Simulation summary

| Formula | System | Theory | Remark | Etch product desorption energy [eV] |
|---|---|---|---|---|
| InF3(01-12) | reaction In(CH3)3* → In vacancy + In(CH3)3(g) at a top In atom (originally bonded to 6 F), 1.17 nm² cell | r2SCAN+rVV10 | not checked against measurements; a state may be metastable | 1.96 |
| (001) SnF₄ | reaction Sn(CH3)* + 3 F* → Sn vacancy + SnF3(CH3)(g) at a top Sn atom (originally bonded to 6 F), cell area 1.65 nm² | HSE06-D3(BJ)//r2SCAN+rVV10 | not checked against measurements | 4.23 |
| a-Al₂O₃ surface, F surface density 7.2 nm⁻² | reaction Al(CH3)2* + F* → Al vacancy + AlF(CH3)2(g) at a top Al atom (originally bonded to 2 O and 2 F), cell area 1.11 nm² | ωB97M-V//r2SCAN+rVV10 | not checked against measurements; a state may be metastable; one patch of a glass that a learned potential made; the surface is metastable, as it has a lower form | 2.61 |
| α-AlF3(01-12) with one added AlF3 unit | reaction AlBr* + 2 F* → AlF2Br(g) at the added Al atom (originally bonded to 5 F), 1.92 nm² cell | rev-vdW-DF2//r2SCAN+rVV10 | not checked against measurements | 2.74 |
| amorphous HfO2 with 6.7 F per nm² | reaction HfI3* + F* → Hf vacancy + HfFI3(g) at a top Hf atom (originally bonded to 5 F and 1 O), 1.19 nm² cell | RPBE//r2SCAN+rVV10 | not checked against measurements; a state may be metastable; one patch of a glass that a learned potential made; the surface is metastable, as it has a lower form | 0.93 |
| fluorinated w-ZnO(10-10) (11.9 F/nm²) | reaction ZnH2* → Zn vacancy + ZnH2(g) at a top Zn atom (originally bonded to 4 F and 1 O), cell area 1.34 nm² | r2SCAN+rVV10 | not checked against measurements; a state may be metastable; the surface is metastable, as it has a lower form | 2.02 |
| (10-10) LaCl₃ | reaction La(py)2* + 3 Cl* → La vacancy + LaCl3(py)2(g) (py = pyridine) at a top La atom (originally bonded to 8 Cl), cell area 1.96 nm² | ωB97M-V//r2SCAN+rVV10 | not checked against measurements; a state may be metastable | 4.77 |
| amorphous HfF₄ | reaction Hf(HCOO)2* + 2 F* → Hf vacancy + HfF2(HCOO)2(g) at a top Hf atom (originally bonded to 6 F), cell area 1.39 nm² | rev-vdW-DF2//r2SCAN+rVV10 | not checked against measurements; one site of one small amorphous model | 2.89 |
| GaF₃(01-12) slab with one more GaF₃ unit | reaction GaCl3* → GaCl3(g) at the added Ga atom (originally bonded to 6 F), cell area 2.01 nm² | rev-vdW-DF2//r2SCAN+rVV10 | not checked against measurements | 1.70 |
| (010) YF₃ | reaction Y(OCH3)3* → Y vacancy + Y(OCH3)3(g) at a top Y atom (originally bonded to 8 F), cell area 1.66 nm² | ωB97M-V//r2SCAN+rVV10 | not checked against measurements; a state may be metastable | 6.52 |
| β-ZrF4(100) with one added ZrF4 unit | reaction Zr(hfac)2* + 2 F* → ZrF2(hfac)2(g) at the added Zr atom (originally bonded to 6 F), 1.54 nm² cell | ωB97M-V//r2SCAN+rVV10 | not checked against measurements | 2.61 |
| fluorinated anatase TiO₂(101) at an F density of 10.3 per nm² | reaction TiCl2* + 2 F* → Ti vacancy + TiF2Cl2(g) at a top Ti atom (originally bonded to 4 O and 2 F), cell area 1.16 nm² | RPBE//r2SCAN+rVV10 | not checked against measurements; a state may be metastable | 0.80 |
| fluorinated monoclinic HfO2(-111), with 18.3 F per nm² | reaction Hf* + 4 F* → Hf vacancy + HfF4(g) at a top Hf atom (originally bonded to already come out onto the surface, 6.3 Å from its site, and has 6 F), in a rebuilt form of the surface, 1.31 nm² cell | HSE06-D3(BJ)//r2SCAN+rVV10 | not checked against measurements; the surface has many rebuilt forms, and lower ones may exist; the surface is metastable, as it has a lower form | 2.64 |
| MnCl2(10-14) | reaction Mn(TMEDA)* + 2 Cl* → Mn vacancy + MnCl2(TMEDA)(g) (TMEDA = tetramethylethylenediamine) at a top Mn atom (originally bonded to 5 Cl), 1.58 nm² cell | ωB97M-V//r2SCAN+rVV10 | not checked against measurements | 2.73 |
| fluorinated β-Ga₂O₃(010) with 11.6 F/nm² | reaction Ga(acnac)2* + F* → Ga vacancy + GaF(acnac)2(g) (acnac = 4-iminopent-2-en-2-olate) at a top Ga atom (originally bonded to 3 F and 2 O), cell area 1.37 nm² | HSE06-D3(BJ)//r2SCAN+rVV10 | not checked against measurements; a state may be metastable; the surface is metastable, as it has a lower form | 4.96 |
| MgCl2(10-14) | reaction Mg(NMe3)* + 2 Cl* → Mg vacancy + MgCl2(NMe3)(g) at a top Mg atom (originally bonded to 5 Cl), 1.56 nm² cell | r2SCAN+rVV10 | not checked against measurements | 3.10 |
| sixfold-coordinated site on ScF₃(100) | reaction Sc(acac)3* → Sc vacancy + Sc(acac)3(g) at a top Sc atom (originally bonded to 6 F), cell area 1.62 nm² | HSE06-D3(BJ)//r2SCAN+rVV10 | not checked against measurements; a state may be metastable; crowded by its periodic images; includes a rearrangement of the surface; the vacancy's form may be peculiar to r2SCAN+rVV10 | 3.35 |
| NiCl2(10-14) | reaction Ni(dmae)2* → Ni vacancy + Ni(dmae)2(g) (dmae = 2-dimethylaminoethoxide) at a top Ni atom (originally bonded to 5 Cl), 1.44 nm² cell | ωB97M-V//r2SCAN+rVV10 | not checked against measurements; another spin state is close in energy | 4.56 |
| (0001) LaF₃ | reaction La(CH3COO)* + 2 F* → La vacancy + LaF2(CH3COO)(g) at a top La atom (originally bonded to 9 F), cell area 1.33 nm² | rev-vdW-DF2//r2SCAN+rVV10 | not checked against measurements | 5.16 |
| clean Cu₂O(111) | reaction Cu(CH3COO)* + H* (on O) → Cu vacancy holding 1 H + Cu(CH3COO)(g) at a top Cu atom (originally bonded to 1 O), cell area 1.24 nm² | rev-vdW-DF2//r2SCAN+rVV10 | not checked against measurements; a state may be metastable; another spin state is close in energy; its electronic state is in doubt | 3.28 |
| clean MgO(100) | reaction Mg(Me2amd)2* + 2 H* (on O) → Mg vacancy holding 2 H + Mg(Me2amd)2(g) (Me2amd = N,N'-dimethylacetamidinate) at a top Mg atom (originally bonded to 5 O), cell area 1.41 nm² | r2SCAN+rVV10 | not checked against measurements; a state may be metastable | 2.85 |
| fluorinated bixbyite Y2O3(111), with 3.1 F per nm² | reaction Y(HCOO)* + 2 F* → Y vacancy + YF2(HCOO)(g) at a top Y atom (originally bonded to 3 O and 3 F), 1.94 nm² cell | RPBE//r2SCAN+rVV10 | not checked against measurements; a state may be metastable | 5.30 |
| (110) ZnF₂ | reaction ZnI* + F* → Zn vacancy + ZnFI(g) at a top Zn atom (originally bonded to 5 F), cell area 1.65 nm² | ωB97M-V//r2SCAN+rVV10 | not checked against measurements | 3.38 |
| adatom-bearing Ru(0001) | reaction RuCl2(CO)3* → RuCl2(CO)3(g) at the added Ru atom (originally bonded to 3 Ru), cell area 1.57 nm² | r2SCAN+rVV10 | not checked against measurements; a ligand lies nearer to the terrace than to the adatom; a state may be metastable; its electronic state is in doubt | 4.85 |
| (100) AgCl | reaction Ag(CF3COO)* → Ag vacancy + Ag(CF3COO)(g) at a top Ag atom (originally bonded to 4 Cl), cell area 1.81 nm² | r2SCAN+rVV10 | not checked against measurements; the whole slab distorted, so it may not be the real surface | 3.04 |
| (111) CaF₂ | reaction Ca(NH3)* + 2 F* → Ca vacancy + CaF2(NH3)(g) at a top Ca atom (originally bonded to 7 F), cell area 1.52 nm² | ωB97M-V//r2SCAN+rVV10 | not checked against measurements | 6.29 |
| β-ZrF₄ (100) surface | reaction Zr(hfac)* + 3 F* → Zr vacancy + ZrF3(hfac)(g) at a top Zr atom (originally bonded to 6 F), cell area 1.54 nm² | ωB97M-V//r2SCAN+rVV10 | not checked against measurements | 4.11 |